First-principles data

PBEsol gives the (010) surface of Sc4ZrN5 (space group Immm) (6.7 Å film) (remark: doubtful) a work function of 2.53 eV.